Calculated properties

α-cristobalite SiO2(101) surface with 4.9 single silanol groups per nm², band of the antisymmetric C-H stretch of CH3 bonded to Al (4 modes per cell) at the reacting site after the step O-SiMe3* + AlMe3 → O-AlMe2* + SiMe4 (earlier: SiMe3(NMe2) binds at O-H and loses NMe2 as HNMe2), A_cell = 1.6 nm² by GGA-PBEsol (remark: not checked against measurements; the product may have lower forms; rough, from few k-points) → in-plane IR intensity per cell (x + y) 36 km/mol